Task: estimate the CCSD(T) with measured sublimation enthalpies result for the reaction MoOF4(g) + 5/2 SiH(CH3)3(g) → Mo(s) + 2 SiF(CH3)3(g) + 1/2 SiF4(g) + CO(g) + 5/2 H2(g) + 1/2 CH4(g).
Answer: ΔH(298 K) of reaction -4.27 eV

Task: estimate the ωB97M(2) with measured sublimation enthalpies result for the reaction Ru(C6H6)(tmm)(g) + 4 CH3CH2OH(g) → Ru(s) + 4 CH3CHO(g) + 5 C2H4(g) (tmm: trimethylenemethane) (remark: the same calculation in ωB97M-V missed its lab check).
Answer: ΔH(298 K) of reaction 3.14 eV

Task: estimate the ωB97M(2) with measured sublimation enthalpies result for the reaction 1/2 [RhCl3]2(g) + 1/2 B2H6(g) → Rh(s) + BCl3(g) + 3/2 H2(g) (remark: the same calculation in ωB97M-V missed its lab check).
Answer: ΔH(298 K) of reaction -3.69 eV

Q: What does ωB97M-V with measured sublimation enthalpies give for the reaction IrCp(CO)2(g) + 23/2 O3(g) → Ir(s) + 5 CO2(g) + 2 CO(g) + H2(g) + 23/2 O2(g) + 3/2 H2O(g) (remark: this method missed its lab check)?
A: The ΔH(298 K) of reaction is -46.01 eV.